Calculated properties

CoRuGaAl in F-43m by r²SCAN => per-atom electron population of the occupied Ga(4p) states 2.2, Ga 4p-band center vs. EF (occupied states) -4.20 eV, per-atom electron population of the occupied Al(3p) states 2.1, Al 3p-band center vs. EF (occupied states) -4.18 eV